Computed values

Ni<sub>2</sub>Cu<sub>4</sub>Al (R3m) / LDA / near-Fermi-level density of states (DOS, window half-width ≈ 0.4 eV): 0.717 states/eV per atom / spin polarisation near the Fermi level: -9.09 % / max. atomic spin moment m<sub>s</sub>: 0.187 μ_B
AgCu<sub>9</sub> (C2/m), (100) surface, 8.1 Å thin film / r²SCAN / work function Φ: 4.31 eV
LaSc<sub>2</sub>BiO<sub>6</sub> (Pmm2), Sb<sub>Bi</sub> center, 1/4 substitution / PBEsol / ΔE<sub>sub</sub>: -0.19 eV
Co<sub>2</sub>NiGa<sub>3</sub> (P4/mmm), (110) surface, 5.9 Å thin film / r²SCAN / work function Φ: 4.85 eV
DyCu4Al8 (C2/m, No. 12), Zn substituting for Cu (Zn(Cu)), 1 out of 8 / PBEsol / near-Fermi-level density of states (DOS, window half-width ≈ 0.4 eV): 0.598 states/eV per atom / spin polarisation near the Fermi level: -54.10 % / total magnetization of the cell: 8.924 μ_B / max. atomic spin moment m<sub>s</sub>: 4.545 μ_B
TiWO5 (Cm), (010) surface, 9.4 Å film / PET-OMat-S (machine-learned potential) / surface energy per unit area: 0.71 J/m²
BaCaLa (P4/nmm) / PET-OMat-S (machine-learned potential) / stiffness matrix element C44: 11.78 GPa / Poisson's ratio (Hill): 0.272 / polycrystalline longitudinal sound velocity: 2.617 km/s / polycrystalline transverse sound velocity: 1.463 km/s / Debye temperature from elastic wave velocities: 134.7 K
ScTiIrNi (F-43m) / TM / near-Fermi-level density of states (DOS, window half-width ≈ 0.4 eV): 0.878 states/eV per atom
BiAsSe (Pnma), (110) surface, 3.5 Å thin film / HSE06 / E<sub>vac</sub> − E<sub>CBM</sub>: 4.53 eV
TaPt (P4/mmm), (110) surface, 9.9 Å thin film / MACE-MPA-0 (machine-learned potential) / surface energy per unit area: 2.43 J/m²
MgGa<sub>2</sub> (P6<sub>3</sub>/mmc), (0001) surface, 6.8 Å thin film / HSE06 (remark: doubtful: the cells may differ in a second way, such as a distortion that only some of them made, so their differences needn't come from the stated change) / work function Φ: 3.71 eV
MoPt<sub>2</sub> (C2/m) / PBEsol+DMFT / largest long-lived d-shell local moment in the paramagnetic state: 0.129 μ_B / largest instantaneous d-shell magnetic moment: 1.787 μ_B / ratio of the quasiparticle effective mass to the band mass: 1.081
Ba<sub>2</sub>Ag<sub>4</sub>BiAs<sub>3</sub> (P-4m2), Kr<sub>i</sub><sup>0</sup> center, 30-atom simulation cell / r²SCAN / near-Fermi-level density of states (DOS, window half-width ≈ 0.4 eV): 0.245 states/eV per atom
CsBaIrH<sub>6</sub> (F-43m), (110) surface, 11.7 Å thin film / PBEsol / surface energy per unit area: 0.22 J/m²
monoclinic gallium sesquioxide, Zr<sub>Ga</sub> center (4-fold site), 1/12 substitution / HSE06 (remark: doubtful: it includes the strain energy of another functional's geometry) / ΔE<sub>sub</sub>: -1.13 eV
MgIn<sub>3</sub>Sn<sub>2</sub> (Cmmm) / HISS / near-Fermi-level density of states (DOS, window half-width ≈ 0.2 eV): 0.384 states/eV per atom